First-principles data

| Crystal | Space group | Case | Functional | Remark | Result |
|---|---|---|---|---|---|
| protonolysis reaction Rh(CH$_2$CHCH$_2$)$_3$(g) + HCOOH(g) → Rh(CH$_2$CHCH$_2$)$_2$(HCOO)(g) + CH$_3$CHCH$_2$(g) | - | - | ωB97X-D3(BJ) | - | molar reaction entropy Δ$_r$S at T = 298 K and p = 1 bar 10.6 J/(mol K); ZPE contribution to the enthalpy of reaction -2.6 kJ/mol |
| InGaZnO4 | P2/m | interstitial N, Ga and Zn ordered in rows, charge 0, C1 but nearly Cs symmetry | HSE06 at r2SCAN's lattice | - | N-O bond distance at the defect site 1.332 angstrom |
| clean TiN(100) vs. a-SiO$_2$ with 4.1 OH/nm² | - | initial uptake of tricarbonyl(trimethylenemethane)ruthenium after the inhibitor trichloro(propyl)silane (100 Pa; a layer with a one-molecule gap in each cell wherever it stays), under 10 Pa of precursor | transition-state theory on r2SCAN+rVV10 (no better than guessing on published processes) | this method missed its lab check on sticking probabilities; first steps on ideal surfaces, not a film's selectivity; one patch of a glass that a learned potential made; the limits are for a further step that takes 1 s or no time; the reference surface relaxed to a lower form; the slab has a lower form; this approach missed its lab check on selectivity; uptake on TiN(100) is rough | lower limit of log10(uptake rate on TiN(100) / uptake rate on SiO$_2$) at 250 °C -2.4; lower limit of log10(uptake rate on TiN(100) / uptake rate on SiO$_2$) at 350 °C -3.9; upper limit of the base-10 logarithm of the uptake rate on TiN(100) relative to SiO$_2$ at 250 °C 5.2; upper limit of the base-10 logarithm of the uptake rate on TiN(100) relative to SiO$_2$ at 350 °C 6.3 |
| (101)-oriented alpha-cristobalite SiO$_2$ with a silanol number of 4.9 OH/nm2 (all single silanols) | - | reaction O-SiH2(NEt2)* + NH2 → O-SiH(NEt2)* + NH3 (hydrogen abstraction by a radical; following O-H* + SiH2(NEt2)2 → O-SiH2(NEt2)* + HNEt2; the grafted Si is bonded to one O of the surface), slab area 1.63 nm² per cell | HSE06-D3(BJ)//r2SCAN+rVV10 with a ωB97M-V cluster correction | not checked against measurements; no other adsorption site was searched | ΔE$_{ads}$ of the pre-reaction complex (negative when bound) -0.38 eV |
| CH$_2$C adsorbed on the Co/Si-terminated CoSi$_2$(110) surface | - | - | rev-vdW-DF2 | - | shortest C-Si distance (adsorbate C, surface Si) 1.90 angstrom; shortest C-Co distance (adsorbate C, surface Co) 1.99 angstrom; intramolecular C–C bond length of the adsorbed species 1.41 angstrom; C-H bond length of the adsorbed species 1.09 angstrom |
| gaseous COF2 | - | name: carbonyl fluoride | PBE0-D3(BJ)//ωB97X-D3(BJ) | - | ionization energy without geometry relaxation 13.40 eV; adiabatic ionization energy (AIE) 12.72 eV |
| fluorinated (0001)-oriented alpha-phase Al$_2$O$_3$, fluorine areal density 15.3×10¹⁴ cm⁻² | - | ligand transfer F* + SiCl4 → Cl* + SiFCl3, which hands Cl to a top Al atom (originally bonded to 3 O and 3 F), 1.37 nm^2 surface supercell | transition-state theory on RPBE//r2SCAN+rVV10 | r2SCAN+rVV10 missed its lab check on barriers; a higher saddle may lie on the way; a surface atom is also pulled from its site | log10 of the rate per vacant site in s⁻¹ for barrier crossing from the gas phase, 1 Torr and 150 °C -31.4; log10 of the rate per vacant site in s⁻¹ for barrier crossing from the gas phase, 1 Torr and 250 °C -25.0; log10 of the rate per vacant site in s⁻¹ for barrier crossing from the gas phase, 1 Torr and 350 °C -20.7 |
| a-Ga-Zn-O (cation ratio Ga:Zn = 1:1) | - | Ga atom (bonded to 5 O; 3.22 Å from the defect) at an O vacancy holding one H (charge +1; as H on metal; the missing O was bonded to 3 Ga; nearest metals Ga at 1.7 Å, Ga at 2.0 Å, Ga at 2.7 Å, Zn at 3.2 Å and Zn at 3.2 Å) | DFT-r2SCAN | not checked against measurements; a learned potential made the glass; without the cell's charged background, about 0.2 eV higher per unit of positive charge; with the core hole its sign may differ | initial-state Ga 1s core-level binding energy shift relative to the Ga average in the defect-free film -0.12 eV; Ga 1s BE shift (initial state only, same atom, defective minus pristine) -0.21 eV |
| the product complex of the gas-phase ligand exchange Cu(iPr-amd) + AlH3 → CuH + AlH2(iPr-amd) | - | singlet; iPr-amd: N,N'-diisopropylacetamidinate | ωB97X-D3(BJ) | - | r(Cu–N) of the scissile bond 3.28 angstrom; Cu-N MBO (bond broken on reaction) 0.00; r(Al–H) of the scissile bond 3.78 angstrom; Al-H MBO (bond broken on reaction) 0.00; Cu-H bond distance (bond that forms during the reaction) 1.53 angstrom; Mayer bond order (MBO) of the Cu–H bond created during the reaction 0.92 |
| initially bare monoclinic HfO2(-111), after replacing 1.5 O per nm² by 2 Br each | - | 1.31 nm² cell | HSE06//r2SCAN+rVV10 | - | slab VBM vs. vacuum -7.53 eV; absolute conduction band edge energy of the slab (vacuum scale) -2.64 eV |
| Hdmap adsorbed on Ni/Si-terminated NiSi(111) | - | Hdmap: 1-dimethylamino-2-propanol | detailed balance with unit sticking on rev-vdW-DF2 | this method missed its lab check on binding energies | log10 k$_{des}$(200 °C) in s⁻¹ 5.0; log10 k$_{des}$(300 °C) in s⁻¹ 7.2; log10 k$_{des}$(400 °C) in s⁻¹ 8.7 |
| ordered Hf$_{0.5}$Zr$_{0.5}$O$_2$ | Pc | platinum-for-hafnium substitution (Pt$_\text{Hf}$), total magnetization (μB): 0 for q = 0, 1 for q = -1 | DFT-HSE06 | such values missed their lab check | reorganisation energy λ for q = 0, starting at the q = -1 equilibrium geometry 1.57 eV; S (q = 0, from the q = -1 geometry) 41; ħω_eff, charge state q = 0, along the 0/-1 configuration coordinate 35 meV; reorganisation energy λ for q = -1, starting at the q = 0 equilibrium geometry 1.84 eV; S (q = -1, from the q = 0 geometry) 60; ħω_eff, charge state q = -1, along the 0/-1 configuration coordinate 27 meV |
| γ-TiAl(110) slab with one Pt-for-Al substitution 2.7 Å from its Al-terminated surface | - | indexed on the four-atom unit cell | BEEF-vdW on rescaled rev-vdW-DF2 geometries | the same calculation in rev-vdW-DF2 missed its lab check on pure metals | formation energy of substitutional Pt on the Al site (referenced to the elemental solids) -1.13 eV; energy of segregation from the corresponding site 5.5 Å deep to this site (negative if favorable) -0.08 eV |
| O-site N dopant in amorphous InGaZnO (In/Ga/Zn = 1/4/1) | - | O site originally coordinated by three Ga at 1.82, 2.03 and 2.18 Å and one In at 2.34 Å | HISS | a learned potential made the glass; not checked against measurements, and a related check on crystals missed; a single hole may be bound too weakly; one site in one model | defect correlation energy U_eff 0.23 eV |
| CCHCHC* + O* → CCHCC* + OH* step on the (110) surface of W | - | - | rev-vdW-DF2 | - | C-H separation at the saddle point for the dissociating bond 1.69 angstrom; H···O distance in the TS geometry (bond making) 1.16 angstrom; abs(ν$_{imag}$) at the TS, rigid slab 1312 cm^-1; net adsorbate charge at the transition state from Bader analysis -2.93 e; ZPVE correction to the forward barrier height -0.18 eV |
| surface reaction MoI$_3$_ads → MoI$_2$_ads + I_ads on single-crystal Mo(110) | - | - | RPBE//rev-vdW-DF2 | this method puts whole depositions too far uphill; a bond is so stretched that an adsorbate may be little more than its pieces | energy change of the surface reaction, each species adsorbed on its own -0.42 eV |
| gaseous AsH2 | - | name: arsenic dihydride | ωB97M-V//ωB97X-D3(BJ) | - | E(cation//cation) − E(cation//neutral) 0.00 eV; energy of the relaxed anion relative to the anion at the neutral geometry 0.00 eV |
| aqueous cleavage of the P-O bond of PO(OH)2-OSi(OH)3 (a cluster model of phosphosilicate glass) by water (helped by H3PO4) | - | explicit solvation by 3 further H2O, 1 mol dm⁻³ etchant, by an associative mechanism | r2SCAN-D4/SMD//B3LYP-D4 | this method missed its lab check | Gibbs free energy of activation ΔG‡ at 25 °C for the greatest climb from the reactants or any previously reached minimum 104.3 kJ/mol; log10 of the Eyring rate constant per bond (s⁻¹) at 25 °C and 1 M etchant -5.5 |
| gas-phase dissociation Ti(tBu)Cl3⁺ → TiCl3 + tBu⁺ | - | - | ωB97M-V//ωB97X-D3(BJ) | not checked against measurements; the ion is at best metastable | dissociation energy D_0 -0.09 eV |
| pseudomorphic Os on Ir(100) | - | - | DFT-PBEsol | the same calculation in r2SCAN+rVV10 missed its lab check on wetting | differential formation energy per atom of monolayer 1, unstrained bulk metal reference (wetting if negative) 0.56 eV; differential formation energy per atom of monolayer 2 (reference: unstrained bulk metal) 0.01 eV; differential formation energy per atom of monolayer 3 (reference: unstrained bulk metal) 0.17 eV; change in surface energy on adding the first monolayer, relative to the bulk metal 1.22 J/m^2; −E$_{ads}$ per atom for the first monolayer, relative to free atoms (positive = bound) 8.90 eV; energy per atom to bury the first monolayer beneath the top substrate layer -0.64 eV |
| gaseous W(CO)5(CNMe) | - | name: pentacarbonyl(methyl isocyanide)tungsten | ωB97M-V//ωB97X-D3(BJ) | not checked against measurements; far from the other functionals | ionization energy without geometry relaxation 7.38 eV; adiabatic ionization energy (AIE) 7.21 eV |
| near-interface O vacancy with 2 incorporated H atoms in an amorphous Al$_2$O$_3$/bixbyite In$_2$O$_3$(001) stack | - | site in bixbyite In$_2$O$_3$, depth 0.0 Å, origin at interface 1 | DFT-HSE06 | one site in one model; the passivant doesn't stay bonded at the defect; a nearby site is lower; a lower state of another sort isn't counted; its depth differs with its charge; not checked against measurements | passivation reaction energy with respect to H$_2$ molecules, with the Fermi level at midgap of bixbyite In$_2$O$_3$ (negative = exothermic) -1.66 eV |
| one Ru interstitial in carbon-doped oxide (SiCOH) with a methyl-to-Si ratio of 1/3 | - | charge 0 e, most stable site in each amorphous cell, cell-averaged | DFT-r2SCAN | this method missed its lab check; the glass is a bond-switching model | distance between Ru and the closest atom 1.72 angstrom |
| amorphous indium gallium zinc oxide with an atomic ratio of In:Ga:Zn = 3:1:1 | - | O atom (bonded to 3 Ga; 3.51 Å from the defect) at interstitial H (charge -1; as H on metal; nearest metals Zn at 1.7 Å, In at 1.9 Å, Zn at 2.5 Å, Ga at 3.0 Å and In at 3.1 Å) | HSE06 on r2SCAN geometries | such values missed their lab check; a learned potential made the glass; usually not the lowest form at this charge | C_Q(¹⁷O) 6.27 MHz |